AuPd2Sc5 (I4/mcm), Zr at the Sc position (Zr_Sc) (12-fold site), site fraction 1/20
functional: r2SCAN
ΔE_sub: 0.48 eV